monoclinic Eu₂Nb₂O₇ (C2/m)
functional: r²SCAN+U
Curie temperature: 7.6 K
mean-field estimate of the ordering temperature: 12 K
Curie–Weiss temperature: 12 K
spin-wave bandwidth: 1.7 meV
spin wave stiffness parameter Dsw: 2.4 meV Å²
exchange stiffness coefficient: 0.07 pJ/m

Ba4MgSi2N6 (Fddd), La on Ba's site, site 16g at 0.12 0.12 0.29, in the growth that favours it most
functional: r²SCAN with HSE06 band edges
remark: further charges may be stable
defect formation energy of the +1 charge state for EF at the valence band edge: -1.56 eV
defect formation energy of the 0 charge state for EF at the valence band edge: 0.97 eV

CaAlSiH (P3m1), at 600 K
functional: r2SCAN
heat-capacity-weighted anharmonic linewidth (% of frequency): 4.4

orthorhombic O₄PbU (Pbcm), vacant lead site
functional: r²SCAN with HSE06 band edges
remark: further charges may be stable
trap level Et − Ev (0/2+): 0.06 eV

MgFeCr4O8 (Cm)
functional: r2SCAN
Curie–Weiss temperature: -285 K

monoclinic Al₅AuTi₆ (P2/m), 197Au Mössbauer spectrum
functional: r2SCAN
quadrupolar splitting for Au: -2.95 mm/s
Vzz at the Au nucleus: -27.8 ×10²¹ V/m²
asymmetry parameter η of the Au EFG tensor: 0.02

hexagonal Ba₃PSb₂ (P6̄2m)
functional: r²SCAN+rVV10 shifted to the HSE06 gap
α at 589 nm (direct transitions only): 12 per μm

cementite (CFe₃) (Pnma)
functional: r²SCAN + SOC
m_orb(C) for M ∥ a: -0.002 μB
orbital magnetic moment of carbon with spins along c: -0.002 μB

monoclinic Cl₃I₂Rb₆ (C2/m)
functional: r²SCAN+rVV10
computed direct gap Eg^dir: 0.75 eV
computed band gap in the presence of spin-orbit coupling: 0.53 eV

monoclinic AgPd₄Pt₃ (C2/m)
functional: r2SCAN
Vzz at the Ag nucleus: 0.58 ×10²¹ V/m²

monoclinic ClN₂Sr₂ (C2/c)
functional: r²SCAN shifted to the HSE06 gap
α at 589 nm (direct transitions only): 29 per μm

hexagonal In₅IrLa₃ (P6̄2m), 193Ir Mössbauer spectrum
functional: r2SCAN
quadrupolar splitting for Ir: -0.90 mm/s
Vzz at the Ir nucleus: -5.85 ×10²¹ V/m²
asymmetry parameter η of the Ir EFG tensor: 0.00